DFT results

Within HSE06, the (001) PtNbSi surface (Pnma) (3.7 Å thick film) is found to have a calculated VBM–CBM gap of 0.00 eV.
Within PBEsol+U, the (112̄0) NiInO₃ surface (R3c) (10.4 Å thick film) (remark: doubtful: it includes the strain energy of another functional's geometry) is found to have a surface energy per unit area of 1.27 J/m^2.
the (112̄0) VInSe₂ surface (P6̄m2) (8.2 Å thick film) was studied in HISS (remark: doubtful: it includes the strain energy of another functional's geometry), where its surface energy per unit area equals 0.68 J/m^2.
A neutral Ta vacancy (next to 2 As and 4 P) in Ta3MoAsP3 (Amm2) (24-atom cell) was studied in MGGAC, where its electronic density of states near the Fermi level (within about 0.4 eV) equals 0.385 states/eV per atom.
Within r2SCAN, the (001) In₃Au₆Sb₂ surface (P2₁/c) (4.9 Å thick film) (remark: doubtful: the cells may differ in a second way, such as a distortion that only some of them made, so their differences needn't come from the stated change) is found to have a work function of 4.44 eV.
Within HSE12s, a slab cut parallel to the (112̄0) plane of VWZr₂C₄ (around 8 Å in thickness) is found to have an electronic density of states near the Fermi level (within about 0.2 eV) of 0.264 states/eV per atom.
Within PBEsol, an indium-for-aluminum substitution (site 1 of 3) in Al₃ZnCu₄ (Pmma) (1/12 substitution) (remark: doubtful) is found to have a substitutional energy of 0.89 eV.
InZnSiN₃ (Cc) was studied in HSE06, where its volume per atom equals 11.8 A^3/atom.
Within r2SCAN+D3(BJ)-ATM, the (112̄0) ordered Ta₂Ga₀.₅Al₀.₅C surface (P6̄m2) (7.7 Å thick film) is found to have a work function of 3.85 eV.
SnAu₃La₃Mg₂ (Amm2) was studied in PBEsol, where its volume per atom equals 24.4 A^3/atom.
A sheet of In2SeS (P63mc) (4 layers) was studied in r2SCAN+D3(BJ), where its cleaving energy equals 0.27 J/m^2.
Within r2SCAN, an antimony-for-tin substitution in SnGe₁₁ (Cm) (1/4 substitution) is found to have a substitutional energy of 0.63 eV.
Within LDA, the (101̄0) ScLa₂ surface (R32) (5.3 Å thick film) is found to have an electronic density of states near the Fermi level (within about 0.2 eV) of 1.724 states/eV per atom.
Ag substituting for Cu (site 1 of 2) in FrRbCu2Te2 (Cm) (1 in 12) was studied in PET-MAD-S 1.6+D3(BJ) (machine-learned potential), where its substitutional energy equals 0.11 eV.
A neutral missing carbon atom (next to 1 Al, 3 Nb and 2 Ti) in Nb₂AlTiC₄ (P1̄) (calculated in a cell of 32 atoms) was studied in r2SCAN+D3(BJ)-ATM, where its electronic density of states near the Fermi level (within about 0.4 eV) equals 0.247 states/eV per atom.
The (100) surface of TiTa2NbC4 (I-4m2) (6.6 Å film) was studied in rev-vdW-DF2, where its electronic density of states near the Fermi level (within about 0.2 eV) equals 0.323 states/eV per atom.
The (110) surface of Ba3Ga2 (C2/c) (6.1 Å film) was studied in optPBE-vdW, where its work function equals 2.48 eV.
A tantalum-for-niobium substitution in ReNbS₄ (P1̄) (1/6 substitution) was studied in rVV10 (remark: doubtful: the cells may differ in a second way, such as a distortion that only some of them made, so their differences needn't come from the stated change), where its substitutional energy equals -0.07 eV.
A magnesium-for-silver substitution in AgF (P6₃/mmc) (1/18 substitution) was studied in PBEsol, where its electronic density of states near the Fermi level (within about 0.4 eV) equals 0.047 states/eV per atom.
A silicon-for-ruthenium substitution in Al₃Ru₂ (I4/mmm) (1/10 substitution) was studied in r2SCAN, where its substitutional energy equals 2.55 eV.
the (101) SnGaPt₂Ca surface (P4/nmm) (7.9 Å thick film) was studied in PBEsol, where its surface energy per unit area equals 0.98 J/m^2.
Within r2SCAN+rVV10, PbAt₂ (P6₃mc) is found to have a formation enthalpy of -0.83 eV atom⁻¹.
CrPdO₄ (I4₁md) was studied in PBEsol, where its net magnetization equals 0.32 Bohr magnetons per atom.
A phosphorus-for-selenium substitution (site 2 of 2) in NbSe₂ (P6₃/mmc) (1/32 substitution) was studied in BEEF-vdW (remark: doubtful: the cells may differ in a second way, such as a distortion that only some of them made, so their differences needn't come from the stated change), where its electronic density of states near the Fermi level (within about 0.4 eV) equals 0.620 states/eV per atom.
Within PBEsol, Cd2Zn4S5Te (P3) is found to have a formation enthalpy of -0.67 eV atom⁻¹.
The (100) surface of HfPd2Si2 (I4/mmm) (5.8 Å film) was studied in HSE06, where its calculated VBM–CBM gap equals 0.00 eV.
Within PBEsol, a lead-for-zirconium substitution in ZrLaN₂ (R3̄m) (1/7 substitution) is found to have a substitutional energy of 6.11 eV.
the (100) Mo₂Y₂Ge₂C surface (C2/m) (9.2 Å thick film) was studied in LDA, where its electronic density of states near the Fermi level (within about 0.2 eV) equals 0.603 states/eV per atom.
Within PBEsol, a nickel-for-iron substitution in FeN₂ (Pnnm) (1/8 substitution) is found to have an electronic density of states near the Fermi level (within about 0.4 eV) of 0.645 states/eV per atom.
PdNiCo₆Fe₆ (Amm2) was studied in r2SCAN (remark: doubtful: it includes the strain energy of another functional's geometry), where its enthalpy of mixing ΔH_mix from the I4mm end members Fe₃Co₃Pd and Fe₃Co₃Ni equals 15.96 meV atom⁻¹.
Within r2SCAN, the (100) surface of YTaAl (P4/nmm) (4.1 Å film) is found to have a surface energy per unit area of 1.64 J/m^2.
Within MACE-MPA-0 (machine-learned potential), a molybdenum-for-hafnium substitution in Hf₂S (P6₃/mmc) (1/16 substitution) is found to have a substitutional energy of 1.70 eV.